| Compound | Symmetry | Theory | Electron effective mass m* [m_e] |
|---|---|---|---|
| MnO₈Sb₂V | Cmmm | r²SCAN+U | 4.80 |
| K₂O₃Se₂Ti₂ | C2/m | r2SCAN meta-GGA | 5.20 |